According to r2SCAN+rVV10, a two-dimensional (2D) nanosheet of Hf2Se6Ti (space group P-31m) (N = 4 layers) has a conduction band minimum below the vacuum level of 5.35 eV.
According to TASK, a two-dimensional (2D) nanosheet of Ga2SSe (space group Cm) (N = 2 layers) (remark: doubtful) has a conduction band minimum below the vacuum level of 2.97 eV.
At the TASK level, the (11-20) surface of MgCdS2 (space group R3m) (8.1 Å film) shows a conduction band minimum below the vacuum level of 2.61 eV.
According to DFT (r2SCAN), the (010) face of Fe2Nb2O7 (space group C2/m) (film 8.1 angstroms in thickness) has a conduction band minimum below the vacuum level of 4.05 eV.
According to N12-SX, a (11-20) film of KZnP (about 8 Å thick) has a conduction band minimum below the vacuum level of 1.84 eV.
At the r2SCAN+rVV10 level, a sheet of WMoS3Te (space group Pm) (1 layer) (remark: doubtful) shows a conduction band minimum below the vacuum level of 3.53 eV.
At the hybrid DFT (HSE06) level, the (110) face of La2MgO4 (space group Cmce) (film 12.5 angstroms in thickness) shows a conduction band minimum below the vacuum level of 1.13 eV.
According to WC, the (11-20) face of GeHgSe (space group P3m1) (film 3.9 angstroms in thickness) has a conduction band minimum below the vacuum level of 3.84 eV.
At the hybrid DFT (HSE06) level, the (11-20) surface of Sr2YSbO6 (space group R-3) (11.7 Å film) shows a conduction band minimum below the vacuum level of 2.54 eV.
According to hybrid DFT (HSE06), the (001) face of CsGaHg2Te4 (space group I222) (film 4.7 angstroms in thickness) has a conduction band minimum below the vacuum level of 2.87 eV.
According to DFT (PBEsol), Sb at the Pb position (Sb_{Pb}) in a sheet of CaCl2O2Pb2 (1-in-10 replacement) (remark: doubtful) has a conduction band minimum below the vacuum level of 3.40 eV.
At the hybrid DFT (HSE06) level, the (010) surface of GaAlPSb (space group Cm) (10.2 Å film) shows a conduction band minimum below the vacuum level of 3.77 eV.
At the vdW-DF2 level, a two-dimensional (2D) nanosheet of Cl6Cu2Sn shows a conduction band minimum below the vacuum level of 5.61 eV.
Experiment gives Al2O3 (amorphous) an electron affinity of 3 eV. According to hybrid DFT (HSE06), the (10-10) surface of Al2O3 (space group P63/mmc) (7.8 Å film) has a conduction band minimum below the vacuum level of 2.86 eV.
According to SCAN, a neutral N vacancy defect (v_{N}) in a sheet of N2O6Pd (36 atoms/cell) (remark: doubtful) has a conduction band minimum below the vacuum level of 5.89 eV.
According to rVV10, a two-dimensional (2D) nanosheet of Mo4Se10W (space group Cm) (thickness 1 layer) has a conduction band minimum below the vacuum level of 4.00 eV.
According to r2SCAN+SOC, the (100) face of BaMgS2 (space group Pnma) (film 10.7 angstroms in thickness) has a conduction band minimum below the vacuum level of 3.40 eV.
At the HSEsol level, the (010) face of In2Te3Zr (space group C2/m) (film 6.4 angstroms in thickness) shows a conduction band minimum below the vacuum level of 4.28 eV.
At the DFT (PBEsol) level, the (010) face of GeSi (space group P21/m) (film thickness: 5.9 Å, termination: H) shows a conduction band minimum below the vacuum level of 3.26 eV.
According to HISS, the (010) face of Ag2Se2SnTe (space group Cmc21) (film 7.5 angstroms in thickness) has a conduction band minimum below the vacuum level of 4.04 eV.
At the HSE06@PBE level, the (11-20) face of LaLuO3 (space group P3m1) (film 3.7 angstroms in thickness) shows a conduction band minimum below the vacuum level of 1.37 eV.
According to DFT (LDA), the (010) face of BiInTe (space group Pnma) (film 6.7 angstroms in thickness) has a conduction band minimum below the vacuum level of 4.01 eV.
According to HLE16, the (110) face of Al2AsP (space group I-42d) (film 9.8 angstroms in thickness) has a conduction band minimum below the vacuum level of 5.08 eV.
According to TPSS, the (110) surface of GaAlSb2 (space group Pca21) (10.6 Å film) has a conduction band minimum below the vacuum level of 4.07 eV.
At the r2SCAN+D3(BJ) level, a sheet of Bi2STeI2 (space group Pm) (3 layers) (remark: doubtful) shows a conduction band minimum below the vacuum level of 5.38 eV.
At the DFT (PBEsol) level, the (10-10) surface of RbBS2 (space group R-3c) (7.6 Å film) shows a conduction band minimum below the vacuum level of 2.01 eV.
At the DFT (LDA) level, a sheet of CuP2BiSe6 (space group R-3) (1 layer) (remark: doubtful) shows a conduction band minimum below the vacuum level of 4.65 eV.
At the DFT (r2SCAN) level, the (010) face of Cs2SnTe4Zn2 (space group C2/m) (film 6.7 angstroms in thickness) shows a conduction band minimum below the vacuum level of 1.59 eV.
At the hybrid DFT (HSE06) level, the (010) face of CdLiRbS2 (space group C2/m) (film 8.4 angstroms in thickness) shows a conduction band minimum below the vacuum level of 2.35 eV.
According to HISS, the (100) face of As3BiSe6 (space group P21/m) (film 21.9 angstroms in thickness) has a conduction band minimum below the vacuum level of 4.72 eV.
According to sX-LDA, a (100)-oriented slab of Ba2HIO (with a thickness of about 12 Å, orientation given in the ordered crystal's own axes) has a conduction band minimum below the vacuum level of 1.49 eV.
According to vdW-DF2, the (11-20) surface of rhombohedral BaBiO3 (space group R-3) (12.4 Å film) has a conduction band minimum below the vacuum level of 4.42 eV.